Simulation summary

orthorhombic In₂ZrY (Cmmm) by r2SCAN => In 5p electron count per atom (filled states) 2.2, mean energy of the filled indium 5p states measured from the Fermi level -2.46 eV
orthorhombic AgPdLa₂ (Amm2) by r2SCAN => Ag 4d electron count per atom (filled states) 9.7, mean energy of the filled silver 4d states measured from the Fermi level -5.48 eV